First-principles data

We ran DD-RSH-CAM on Cr_Si in low quartz (silica) and found that its shortest Cr–O separation, defect charge -1 is 1.83 Å, its off-center displacement of Cr (charge state -1) is 0.27 Å, its shortest Cr–O separation, defect charge -2 is 1.97 Å and its off-center displacement of Cr (charge state -2) is 0.24 Å.

We ran DD-RSH-CAM on Cr_i in monoclinic hafnia and found that its shortest Cr–O separation, defect charge +4 is 1.78 Å, its shortest Cr–O separation, defect charge +3 is 1.88 Å, its shortest Cr–O separation, defect charge +2 is 1.92 Å, its shortest Cr–O separation, defect charge +1 is 1.97 Å, its shortest Cr–O separation, defect charge 0 is 1.98 Å and its shortest Cr–O separation, defect charge -1 is 1.99 Å.

When Cr_Te in paratellurite (tellurium dioxide) is calculated with HSE06, the shortest Cr–O separation, defect charge +2 is 1.54 Å, the off-center displacement of Cr (charge state +2) is 0.44 Å, the shortest Cr–O separation, defect charge +1 is 1.62 Å, the off-center displacement of Cr (charge state +1) is 0.39 Å, the shortest Cr–O separation, defect charge 0 is 1.65 Å and the off-center displacement of Cr (charge state 0) is 0.36 Å.

When Cr_Cu in cuprite (copper(I) oxide) is calculated with HSE06, the shortest Cr–O separation, defect charge +1 is 1.93 Å, the off-center displacement of Cr (charge state +1) is 0.00 Å, the shortest Cr–O separation, defect charge 0 is 1.95 Å and the off-center displacement of Cr (charge state 0) is 0.00 Å.

When Cr_Hf in HZO (P21) (an ordered alloy) is calculated with HSE06, the shortest Cr–O separation, defect charge +2 is 1.58 Å, the off-center displacement of Cr (charge state +2) is 0.25 Å, the shortest Cr–O separation, defect charge +1 is 1.59 Å, the off-center displacement of Cr (charge state +1) is 0.31 Å, the shortest Cr–O separation, defect charge 0 is 1.78 Å and the off-center displacement of Cr (charge state 0) is 0.26 Å.

When Cr on Ti's site in tetragonal BaTiO3 (P4mm) is calculated with DD-RSH-CAM (remark: the perfect host is probably unstable at 0 K), the shortest Cr–O separation, defect charge -1 is 1.96 Å and the off-center displacement of Cr (charge state -1) is 0.08 Å.

We ran DD-RSH-CAM on Cr_Li in ferroelectric lithium niobate (R3c) and found that its shortest Cr–O separation, defect charge +4 is 1.94 Å, its off-center displacement of Cr (charge state +4) is 0.27 Å, its shortest Cr–O separation, defect charge +2 is 1.98 Å, its off-center displacement of Cr (charge state +2) is 0.21 Å, its shortest Cr–O separation, defect charge +1 is 1.96 Å and its off-center displacement of Cr (charge state +1) is 0.23 Å.

When Cr on Ti's site in tetragonal PbTiO3 (P4mm) is calculated with DD-RSH-CAM, the shortest Cr–O separation, defect charge +1 is 1.55 Å, the off-center displacement of Cr (charge state +1) is 0.05 Å, the shortest Cr–O separation, defect charge 0 is 1.66 Å, the off-center displacement of Cr (charge state 0) is 0.06 Å, the shortest Cr–O separation, defect charge -1 is 1.88 Å and the off-center displacement of Cr (charge state -1) is 0.13 Å.

We ran r2SCAN on Cr_i in anatase titanium dioxide and found that its shortest Cr–O separation, defect charge +6 is 1.65 Å, its shortest Cr–O separation, defect charge +5 is 1.65 Å, its shortest Cr–O separation, defect charge +4 is 1.75 Å, its shortest Cr–O separation, defect charge +3 is 1.90 Å and its shortest Cr–O separation, defect charge +2 is 1.93 Å.